Calculated properties

At the LDA level, trigonal SiC (silicon carbide) (space group #156) ((11$\bar{2}$0) biaxial strain, ε$_{∥}$ = +2%, ε$_{⊥}$ = 0) shows an electron effective mass m* of 0.35 m_e. Experimentally, unstrained SiC (phase not stated) has an electron mass of 0.6 m_e.

According to HSE06, tetragonal Mn$_{4}$MgSe$_{2}$Te$_{3}$ (space group #119) has a maximum atom-resolved spin moment of 4.553 Bohr magnetons.

At the r2SCAN level, cubic cobalt iron silicide (Co$_{2}$FeSi) (space group #221) shows a net magnetization of 1.41 μB/atom. In the lab, Co2FeSi (Fm-3m) shows a saturation moment per atom of 1.49 μB (at 4.2 or 5 K).

At the HSE06 level, orthorhombic intermetallic VRe (space group #74) shows a v$_{t}$ (polycrystal) of 3.407 km s⁻¹ and an elastic-constant Debye temperature T$_{D}$ of 472.5 K.